Simulation summary

Eu3GdV4O16 (space group C222) was studied in r2SCAN shifted to the HSE06 gap, where its refractive index n_a at 589 nm equals 2.11, its real part of the refractive index for E ∥ b at 589 nm equals 1.94 and its n (E ∥ c, λ = 589 nm) equals 1.92.
Pd₅Pt₄Al₄ (space group #87) was studied in r2SCAN, where its E_form equals -0.79 eV/atom.
Ba16Re6O37 (space group C2/m) was studied in r2SCAN, where its energy separation ΔE to the next valence band equals 0.10 eV.
MnMo2Se4S2 (space group Cc) was studied in r2SCAN+rVV10, where its electron effective mass equals 3.20 m_e.
Within r2SCAN, ErRu₂P₂ (space group #139) is found to have an electron occupation of the 5d subshell per erbium atom of 2.1, a centre of gravity of the occupied Er 5d states with respect to the Fermi energy of -3.49 eV, an electron occupation of the 4d subshell per ruthenium atom of 7.4, a centre of gravity of the occupied Ru 4d states with respect to the Fermi energy of -3.32 eV, an electron occupation of the 3p subshell per phosphorus atom of 3.4 and a centre of gravity of the occupied P 3p states with respect to the Fermi energy of -5.65 eV.
Within r2SCAN, MgAu₂Al (space group #194) is found to have a single-crystal elastic constant C11 of 192 GPa, a single-crystal elastic constant C12 of 88.3 GPa, a single-crystal elastic constant C13 of 70.5 GPa, a single-crystal elastic constant C33 of 172 GPa and a single-crystal elastic constant C44 of 43.0 GPa.
Within r2SCAN, CaPt₂Zn₃ (space group #63) is found to have an unscreened Drude plasma frequency ħω_p of 3.96 eV, a minimum unscreened plasma energy over polarizations of 2.93 eV, a lowest plasmon frequency of 10.85 eV, a LSPR quality factor −ε′/ε″ (λ = 633 nm) of 0.42, a solar absorptivity of the opaque material of 38 % and a visible light transmittance of a 10 nm film of 39 %.
Within r2SCAN+rVV10 shifted to the HSE06 gap, C₁₀H₁₄MnO₉ (space group #2) is found to have a n (λ = 589 nm, E at 51° to c) of 1.51, a n (λ = 589 nm, E at 39° to c) of 1.76 and a n(589 nm) at 46° from the a axis of 1.77.
Within r2SCAN+rVV10, CsThTe2Br (space group P21/m) is found to have a hole mass parallel to the c-axis of 0.64 m_e and an effective hole mass parallel to b of 1.6 m_e.
Ba2Ga3Bi2 (space group C2/m) was studied in r2SCAN+rVV10, where its R(450 nm) equals 49 %, its R(550 nm) equals 47 %, its R(633 nm) equals 47 % and its R(650 nm) equals 48 %.
Within r2SCAN, CaNiCu₂Ga₄ (space group #166) is found to have an imaginary part of the interband dielectric function at 3 eV of 14 and an imaginary part of the interband dielectric function at 5 eV of 7.8.
CaNi2RuGa4 (space group R-3m) was studied in r2SCAN, where its Ni quadrupolar coupling magnitude equals 0.837 MHz, its highest ν_NQR(Ni) equals 0.418 MHz, its ruthenium electric field gradient (V_zz) equals -1.86 ×10²¹ V/m², its electric field gradient asymmetry η at the ruthenium nucleus equals 0.00, its Ru quadrupolar coupling magnitude equals 20.7 MHz and its highest ν_NQR(Ru) equals 6.20 MHz.
Sr₆Cu₃N₅ (space group #105) was studied in r2SCAN, where its hydrostatic pressure coefficient of the energy gap equals 12.3 meV/GPa, its calculated volumetric deformation potential of the energy gap equals -0.82 eV, its calculated volume deformation potential of the minimum direct band gap equals -0.99 eV and its K equals 66.9 GPa.
Within r2SCAN, Dy₄Ni₁₃C₄ (space group #65) is found to have a single-crystal elastic constant C44 of 58.2 GPa, a single-crystal elastic constant C55 of 56.1 GPa and a single-crystal elastic constant C66 of 82.8 GPa.
Within r2SCAN, Ni₂Pt₃Ge (space group #65) is found to have a Bader volume averaged over Ni sites of 10.1 Å^3, a Bader volume averaged over Pt sites of 16.9 Å^3 and a Bader volume averaged over Ge sites of 11.7 Å^3.
ZnAs₂O₄ (zinc metaarsenite) (space group #135) was studied in r2SCAN shifted to the HSE06 gap, where its direct absorption onset at α = 1 μm⁻¹ equals 4.53 eV, its calculated excess of the optical onset over the energy gap equals 0.34 eV, its direct absorption onset at α = 10 μm⁻¹ equals 4.86 eV, its absorption coefficient at 589 nm from direct transitions equals 0.00 per μm and its η_max of an ideal 0.5 μm thick solar cell (direct transitions only) equals 0.0 %.
Within r2SCAN, Zr₆RuN (space group #2) is found to have a d_NN(Zr–N) of 2.20 Å and a d_NN(Zr–Ru) of 2.60 Å.
Within r2SCAN, Sc₃Co₂NiSn₃ (space group #189) is found to have an electron occupation of the 5s subshell per tin atom of 1.4, a centre of gravity of the occupied Sn 5s states with respect to the Fermi energy of -8.01 eV, an electron occupation of the 5p subshell per tin atom of 3.1 and a centre of gravity of the occupied Sn 5p states with respect to the Fermi energy of -3.16 eV.
Within r2SCAN, CaSc₄Ni₅ (space group #123) is found to have a Bader volume averaged over Ca sites of 13.9 Å^3, a Bader volume averaged over Sc sites of 10.8 Å^3 and a Bader volume averaged over Ni sites of 21.2 Å^3.
Within r2SCAN+rVV10, Y₄SnSbSe₂ (space group #10) is found to have an E_form of -1.61 eV/atom.
Within r2SCAN, LaNi₄Au (space group #187) is found to have an E_form of -0.26 eV/atom.
Within HSE06, LiNbO3-type PbZnO₃ (space group #161) is found to have a calculated band gap E_g of 1.17 eV.
Within r2SCAN, Sc₂CrCo₃ (space group #194) is found to have a mean Cr spin moment together with the spin it induces in its surroundings of 2.82 μ_B and a mean Co spin moment together with the spin it induces in its surroundings of 1.12 μ_B.
Within r2SCAN+U, PbMnO(BO₃) (space group #62) is found to have a boron electric field gradient (V_zz) of 2.55 ×10²¹ V/m², an electric field gradient asymmetry η at the boron nucleus of 0.26, a B quadrupolar coupling magnitude of 2.50 MHz and a highest ν_NQR(B) of 1.27 MHz.